Sc3GaN4 (Cmmm), (010) in-plane biaxial strain of -1.5%; r2SCAN meta-GGA; lowest optical phonon at the zone centre (negative if imaginary) 47.13 cm⁻¹
Ti2SiC (P4/mmm), under uniaxial strain of -0.5% in the [100] direction; SevenNet-l3i5 (machine-learned potential); lowest optical phonon at the zone centre (negative if imaginary) -198.6 cm⁻¹